First-principles data

[GGA-PBEsol] Sn2PbBaO6 (space group P4/mmm): Hill shear modulus = 89.89 GPa, E_VRH = 226.4 GPa, Poisson's ratio νH in the Hill approximation = 0.259, speed of sound (longitudinal, polycrystalline) = 5.820 km/s, transverse wave speed cT in a polycrystalline solid = 3.318 km/s
[Stillinger-Weber (force field)] beta-HgS: Hill shear modulus = 24.21 GPa, E_VRH = 64.98 GPa, C11 = 92.77 GPa, C12 = 56.50 GPa, C44 = 29.37 GPa, Poisson's ratio νH in the Hill approximation = 0.342 [observed: C11 = 81.3 GPa (cubic), C12 = 62.2 GPa (β, 300 K), C44 = 26.4 GPa (β, 300 K)]